Formula	Symmetry	Theory	Remark	V3MoO6–Ta3MoO6 mixing energy (R3 endmembers as reference) [meV per atom]
TaV2MoO6	R3	WC	doubtful: it includes the strain energy of another functional's geometry	-48.03
Ta2VMoO6	R3	r2SCAN+rVV10	doubtful: it includes the strain energy of another functional's geometry	-118.8